{"compound": "the Si adatom on Si/W-terminated C11b WSi2(110)", "system": "ideal cut", "method": "r2SCAN + transition-state theory with r2SCAN vibrations", "remark": "this method missed its lab check on pure metals' adatoms; this ideal face wouldn't be stable in equilibrium", "log10 of the defect's own diffusion coefficient in cm²/s at 300 °C (along [-110])": -8.4}
{"compound": "InAs(001)-β2(2×4), clean", "system": "reaction As4(g) → As4* (adsorption of a growth species), A = 2.96 nm² per surface cell", "method": "RPBE//r2SCAN+rVV10", "remark": "not checked against measurements", "adsorption energy (negative if bound) [eV]": 0.12}
{"compound": "rutile SnO2", "space_group": "P42/mnm", "system": "Al_Sn–Ga_Sn pair, charge -1, spin 1/2, about Cs symmetry, nucleus: Al with 6 O at 1.87 to 2.09 Å, part of the defect, 2.09 Å from the atom with the most spin", "method": "r2SCAN on HSE06 geometries", "quadrupole coupling eQVzz/h of ²⁷Al [MHz]": -2.85, "net spin on the atom (in its Voronoi cell) [electrons]": -0.008}
{"compound": "polar orthorhombic (Pca21) Hf0.5Zr0.5O2 with uncompensated vacancies on 3.12% of the O sites", "system": "clamped to the polar phase's (111) plane at +2% biaxial strain, in its own lowest orientation, one quasi-random Hf16Zr16O62 cell", "method": "r2SCAN+rVV10", "remark": "not checked against measurements", "shortest edge of the pseudocubic cell [Å]": 5.077, "middle edge of the pseudocubic cell [Å]": 5.086, "longest edge of the pseudocubic cell [Å]": 5.296}